Formula & Symmetry & System & Theory & Remark & Result \\
\hline
trigonal HfNbSe$_{3}$Te & P3m1 & - & MS0 & doubtful: it includes the strain energy of another functional's geometry & energy of formation -0.90 eV/atom \\
Ga2AlPSb2 & P3m1 & on the lattice of Ga2AlPAs2 & HSE & - & calculated smallest direct gap 1.080 eV \\
orthorhombic Ga$_{3}$AlPAs$_{3}$ & Pmm2 & - & r²SCAN & without LO-TO splitting & top optical phonon 418 cm-1 \\
orthorhombic La$_{3}$BiAs$_{2}$ & Immm & - & PET-OMAD-S (machine-learned potential) & without LO-TO splitting & top optical phonon 137 cm-1 \\
L1₂-ordered Pt$_{3}$Ag & - & +2% [110] uniaxial strain & optB88-vdW & - & density of states within about 0.2 eV of the Fermi level 0.976 states/eV per atom; mean Fermi velocity 3.953 10⁵ m/s; energy relative to the unstrained cell 2.887 meV/atom; uniaxial stress, positive in tension 2.602 GPa \\
tetragonal MgTiGa$_{6}$ & P4/mmm & - & MACE-MPA-0 (machine-learned potential) & - & bulk modulus 73 GPa \\
tetragonal Sc$_{2}$RuPt & P4/mmm & biaxially strained by +3% in the (100) plane, cell otherwise fixed & r²SCAN & doubtful & density of states within about 0.2 eV of the Fermi level 0.226 states/eV per atom; mean Fermi velocity 5.545 10⁵ m/s \\
B27 TiSi & - & +1.12% shear deformation between [100] and [010] & r²SCAN & - & density of states within about 0.2 eV of the Fermi level 0.276 states/eV per atom; energy relative to the unstrained cell 0.890 meV/atom; shear stress 1.720 GPa \\
orthorhombic ordered Mg$_{0.5}$Zn$_{0.5}$O & Pmn2$_{1}$ & - & r²SCAN & without LO-TO splitting & top optical phonon 600 cm-1 \\
tetragonal YTiCu$_{2}$ & P4/mmm & lattice fixed to that of YTiRu$_{2}$ & PBEsol+SOC & - & net moment 0.17 μB/atom \\
monoclinic Sr$_{4}$Au$_{2}$AsP & P2/m & lattice fixed to that of Ba$_{4}$Au$_{2}$AsP & HSE & - & calculated band gap 1.20 eV \\
hexagonal RbY$_{2}$InS$_{4}$ & P-6m2 & - & BEEF-vdW & - & bulk modulus 42 GPa \\
orthorhombic GeSSe & I2$_{1}$2$_{1}$2$_{1}$ & - & PBEsol+D3 & - & hole mass (harmonic mean over directions) 1.282 m_e \\
orthorhombic Mn$_{2}$Co$_{3}$Al & Cmmm & biaxial ε$_{∥}$ = +2.25%, (100) plane & rev-vdW-DF2 & - & density of states within about 0.2 eV of the Fermi level 0.515 states/eV per atom; spin polarisation near the Fermi level 77.01 %; largest spin moment on one atom 2.728 μB \\
gurimite (Ba$_{3}$V$_{2}$O$_{8}$) & - & - & revTPSS & - & energy of formation -2.85 eV/atom \\
trigonal RbPbTlBr$_{6}$ & P312 & biaxial ε$_{∥}$ = +0.75%, (11-20) plane & GGA-PBEsol & without LO-TO splitting & top optical phonon 145 cm-1 \\